crystal  symmetry  system  functional  remark  result
Au5Ag2  C2/c  (001)-oriented surface, d_slab = 14.9 Å  HISS  -  theoretical band gap 0.00 eV
ordered Mg0.25Hg0.75Te  P-43m  Ga_Hg, on 1 of 12 sublattice sites  SG4  doubtful  substitution energy -0.07 eV
Al4NAs3  C2  V_As^{0} (site 1 of 2), 48 atoms/cell  hybrid DFT (HSE06)  -  near-Fermi-level density of states (DOS, window half-width ≈ 0.4 eV) 0.065 states/eV per atom
Ta6Ru5Rh  C2/m  -  vdW-DF3-opt1  doubtful: it includes the strain energy of another functional's geometry  formation enthalpy -0.37 eV/atom
ScBi7O4S8  I4mm  -  r2SCAN+D3(BJ)  -  formation enthalpy -1.07 eV/atom
CaInGe  P63/mmc  -  HISS  -  near-Fermi-level density of states (DOS, window half-width ≈ 0.4 eV) 0.138 states/eV per atom; VRH shear modulus G 28.83 GPa; VRH-averaged elastic modulus E 71.81 GPa; stiffness matrix element C11 101.3 GPa; stiffness matrix element C12 46.59 GPa; stiffness matrix element C13 27.51 GPa
Zn2ZrF8  C2/m  (001)-oriented surface, d_slab = 4.3 Å  hybrid DFT (HSE06)  -  theoretical minimum direct band gap 7.126 eV
GeS2 (germanium(IV) sulfide)  Pc  Br_S (site 7 of 12), on 1 of 24 sublattice sites  DFT (PBEsol)  -  lattice constant a 6.782 angstrom; lattice parameter b 22.94 angstrom; lattice parameter c 6.829 angstrom; mean dopant–neighbour distance over the 2 closest atoms 2.670 angstrom; volume change per atom 2.728 %
HfNiSi3  Cmmm  (010)-oriented surface, d_slab = 10.1 Å  hybrid DFT (HSE06)  -  E_vac − EF 5.54 eV
ordered Hf0.5Zr2.5Ru2  P4/mmm  Pt_Ru (site 1 of 2), 25% Pt-doped  optB88-vdW  -  near-Fermi-level density of states (DOS, window half-width ≈ 0.4 eV) 0.726 states/eV per atom
Mg2FeGa3  P63/mmc  (10-10)-oriented surface, d_slab = 4.5 Å  HSE03  -  theoretical band gap 0.00 eV
WGeSi  I4mm  O_i^{0}, 36 atoms/cell  DFT-LDA  -  near-Fermi-level density of states (DOS, window half-width ≈ 0.4 eV) 0.227 states/eV per atom